First-principles data

1. tetragonal (P42/nmc) ZrO2 with C on 3.12% of the cation sites, stress-free, one quasi-random Zr31CO64 cell: r2SCAN+rVV10 effective coordination number of C 3.0, mean bond length of C 1.296 Å, effective coordination number of Zr 6.6, mean bond length of Zr 2.148 Å, effective coordination number of O 3.2, mean bond length of O 2.109 Å
2. wurtzite AlN with Hf on 4.17% of the cation sites and C on 4.17% of the anion sites, stress-free, one quasi-random Al46Hf2C2N46 cell: r2SCAN+rVV10 effective coordination number of C 4.0, mean bond length of C 1.946 Å
3. antipolar orthorhombic (Pbca) ZrO2 doped with 6.25 cat.% C, stress-free, one quasi-random Zr30C2O64 cell: r2SCAN+rVV10 effective coordination number of C 3.0, mean bond length of C 1.289 Å, effective coordination number of Zr 6.7, mean bond length of Zr 2.144 Å, effective coordination number of O 3.1, mean bond length of O 2.058 Å
4. w-AlN with 4.17% of the anion sites occupied by C and 4.17% by O, stress-free, Al48C2N44O2 cell: r2SCAN+rVV10 effective coordination number of C 4.0, mean bond length of C 1.893 Å
5. Hf0.5Zr0.5O2 with the monoclinic P21/c structure and 12.5% cationic substitution by C, stress-free, one quasi-random Hf14Zr14C4O64 cell: r2SCAN+rVV10 effective coordination number of C 3.0, mean bond length of C 1.285 Å, effective coordination number of Hf 6.4, mean bond length of Hf 2.119 Å, effective coordination number of Zr 6.4, mean bond length of Zr 2.127 Å
6. HfO2 with the monoclinic P21/c structure and 6.25% cationic substitution by C, stress-free, one quasi-random Hf30C2O64 cell: r2SCAN+rVV10 effective coordination number of C 3.0, mean bond length of C 1.284 Å, effective coordination number of Hf 6.6, mean bond length of Hf 2.123 Å, effective coordination number of O 3.1, mean bond length of O 2.041 Å